HSEsol predicts that NaGeCl3 (space group P63) has a volume of 27.6 A^3/atom. r²SCAN gives Y4Mg2Se3S5 (space group Cm) a formation enthalpy of -2.11 eV/atom.